First-principles data

At the LAK level, NbZr2O6 in P-3m1 (remark: doubtful: the average over energy may be far from the value at the Fermi level itself, and can even change the other way) shows an average DOS within approximately ±0.2 eV of the Fermi level of 0.729 states/eV per atom.
According to PBEsol, GeGaSbSe4 in I-4m2 has an average DOS within approximately ±0.2 eV of the Fermi level of 0.180 states/eV per atom.